Task: estimate the r²SCAN result for tetragonal WIr3Ga2 [P4/mmm].
Answer: volume 14.2 Å³/atom

Q: What does r²SCAN give for Rb2KCdH5 [I4/mcm]?
A: The hole mass (in the ab plane) is 1.6 m_e and the hole mass (along c) is 2.1 m_e.

Task: estimate the r²SCAN result for ZnGa2Sn [Cmcm].
Answer: mean Bader charge (Zn) 0.01 e, mean Bader charge (Ga) -0.09 e and mean Bader charge (Sn) 0.18 e

Task: estimate the r²SCAN result for rhombohedral HfTi4S8 [R-3m].
Answer: bulk modulus 75 GPa

Q: What does r2SCAN+rVV10 give for hexagonal BaNi [P63/mmc]?
A: The mean Bader charge (Ba) is 0.75 e and the mean Bader charge (Ni) is -0.73 e.

Task: estimate the r²SCAN result for monoclinic CaPd3Bi2 [C2/m].
Answer: field gradient Vzz (Ca) -1.40 ×10²¹ V/m², field gradient's asymmetry (Ca) 0.73, quadrupole coupling size (Ca) 1.38 MHz and highest NQR line (Ca) 0.279 MHz

Task: estimate the r2SCAN+U+rVV10 result for monoclinic TlMgFeCl5 [C2/c].
Answer: Curie Weiss temperature -3.0 K

Q: What does r²SCAN give for orthorhombic PdSc2NpO8 [Cmmm]?
A: The sizes of spin moments (with spin-orbit coupling, Np) is 0.94 μB.